Pt4Pd5Au3 (space group Cm); EAM (force field); bulk modulus: 213 GPa
trigonal Mg4 S1 Te3 (space group P3m1, trigonal); PBEsol; bulk modulus: 39 GPa
monoclinic Ca1 N1 Sb1 (space group P21/m, monoclinic); PBEsol; bulk modulus: 58 GPa
tetragonal Ba1 Ga4 Zn3 (space group P4/mmm, tetragonal); PBEsol; bulk modulus: 59 GPa
rhombohedral Cs1 H2 K1 (space group R3m, rhombohedral); PBEsol; bulk modulus: 12 GPa
WRu3N4 (space group P3m1); PBEsol; bulk modulus: 278 GPa
orthorhombic Hf3 Mo1 N4 (space group Pmm2, orthorhombic); PET-OMAD-S (machine-learned potential); bulk modulus: 264 GPa
tetragonal Mg1 Rh1 Zr1 (space group P4/nmm, tetragonal); PET-OMat-S (machine-learned potential); bulk modulus: 83 GPa
In4GaSb5 (space group I-4); PBEsol; bulk modulus: 44 GPa
trigonal Bi2 Hf3 P2 Zr1 (space group P3m1, trigonal); PET-OMAD-S (machine-learned potential); bulk modulus: 116 GPa
monoclinic Cs2 I4 In1 Li1 (space group P2/m, monoclinic); PET-OMat-S+D3(BJ) (machine-learned potential); bulk modulus: 14 GPa
orthorhombic Ag1 Al3 Ti4 (space group Pmmm, orthorhombic); PBEsol; bulk modulus: 123 GPa